Calculated properties

Q: What does PBE+D3(BJ) give for a neutral Mg vacancy (next to 4 Te) in Mg₂Zn₃SeTe₄ (Cm, No. 8) (relative to the pure elements, supercell of 30 atoms) (remark: doubtful: it includes the strain energy of another functional's geometry)?
A: The E_form is 3.51 eV.

Task: estimate the AM05 result for a neutral Al antisite on the Ga site in Nb₆AlGa (Pm3̄, No. 200) (relative to the pure elements, supercell of 32 atoms) (remark: doubtful: it includes the strain energy of another functional's geometry).
Answer: E_form 0.12 eV

Q: What does PET-OMat-S (machine-learned potential) give for a neutral N vacancy (site 3 of 8) in SiGe₅N₈ (Pm, No. 6) (relative to the pure elements, supercell of 28 atoms)?
A: The E_form is 2.31 eV.

Task: estimate the DFT (PBE) result for a neutral Ni antisite on the Cu site in NiCu₂ (I4/mmm, No. 139) (Cu-rich environment, 27 atoms per supercell).
Answer: E_form -0.01 eV

Task: estimate the PET-MAD-S 1.6 (machine-learned potential) result for a neutral Te vacancy (site 4 of 8) in MoW₃Te₈ (Pm, No. 6) (relative to the pure elements, supercell of 24 atoms) (remark: doubtful: it includes the strain energy of another functional's geometry).
Answer: E_form 2.35 eV

Q: What does DFT (PBEsol) give for a neutral S vacancy in SrS₂ (I4/mcm, No. 140) (S-rich environment, 24 atoms per supercell)?
A: The E_form is 1.14 eV.

Q: What does DFT (PBE) give for a neutral O vacancy (site 2 of 2) in BaSrHf₂O₆ (Cmmm, No. 65) (relative to the pure elements, supercell of 30 atoms)?
A: The E_form is 6.55 eV.

Q: What does DFT (LDA) give for neutral interstitial O in CsLiSO₄ (P6₃, No. 173) (relative to the pure elements, supercell of 28 atoms) (remark: doubtful: it includes the strain energy of another functional's geometry)?
A: The E_form is 1.14 eV.